First-principles data

We ran r²SCAN on AlGaO₃ [R3m] and found that its formation energy is -2.70 eV per atom.
We ran PET-MAD-S 1.6 (machine-learned potential) on WMo3 [Pmma] and found that its shear modulus (Hill average) is 104.3 GPa and its Young's modulus (Hill average) is 265.0 GPa.
When Ga₃In₂Sc₃ [P-6m2] (uniaxial strain ∥ [0001]: +1%) is calculated with CHGNet 0.3.0 (machine-learned potential), the energy relative to the unstrained cell is 0.356 meV/atom and the uniaxial stress, positive in tension is 0.613 GPa.
When TaHf [Cmmm] (+1.5% [001]/[010] shear strain) is calculated with PBE, the mean distance to the nearest neighbour is 2.952 Å, the shortest distance from Ta to its first shell of neighbours is 2.952 Å and the longest distance from Ta to its first shell of neighbours is 2.969 Å.